First-principles data

- Pd2Ga in Pnma, r2SCAN structure, axes b < a < c: HSE06 + Boltzmann transport with a constant mean free path (remark: the same calculation in r2SCAN missed its lab check) apparent carrier density from the size of the mean Hall coefficient at 295 K 10.9 ×10²² cm⁻³, Hall mobility at 295 K per nm of mean free path 0.437 cm²/(V s)
- elementary step SiF2N(CH3)2* → N(CH3)2* + SiF2* on CoSi(100) with mixed Co/Si termination: optB88-vdW//rev-vdW-DF2 (remark: the same calculation in rev-vdW-DF2 missed its lab check) activation barrier from the adsorbed reactant 0.86 eV
- B-doped wurtzite Ga0.75Sc0.25N with B on 12.5% of cation sites, unstressed, one Ga30Sc12B6N48 SQS, uniform polarity inversion across the flat-layer hexagonal state: r2SCAN meta-GGA spontaneous polarization (half the charge switched along c) 122.4 μC/cm²
- Zn at the Σ5 (310)[001] symmetric tilt grain boundary in fcc Cu, substituting for Cu 1.6 Å from the boundary plane, one solute atom per 0.81 nm²: r2SCAN meta-GGA (remark: this method missed its lab check) segregation energy from a substitutional site in bulk Cu (negative if bound) -0.06 eV